Computed values

[rev-vdW-DF2] the reaction O3* → O2* + O* on Ir(211) precovered with 9.1 O per nm², 1.09 nm² cell (remark: this method missed its lab check on clean surfaces' barriers; the layer rearranges into a higher form than its reference, and a lower one may exist; the layer has a lower arrangement that the search missed; the search may have missed a lower arrangement of the layer; no saddle, as the path falls straight to the products): energy at the proposed path's maximum minus that of the non-interacting adsorbed products = 2.60 eV